Calculated properties

1. NbW in Cmmm, neutral W vacancy, 32-atom cell, W-rich: r2SCAN (remark: doubtful: it includes the strain energy of another functional's geometry) formation energy 4.27 eV
2. MoN (molybdenum mononitride) in P63/mmc, No. 194, neutral missing N atom, N-rich limit, 32-atom supercell: LDA formation energy 2.20 eV
3. CuGaSSe in I212121, No. 24, neutral S on the Se site, 32 atoms per supercell, pure elements as reference: PET-MAD-S 1.6+D3(BJ) (machine-learned potential) formation energy -0.41 eV
4. GeSb2Te4, neutral Sb vacancy (site 2 of 2) in a sheet, 28-atom cell, from the pure elements: PBE formation energy 1.52 eV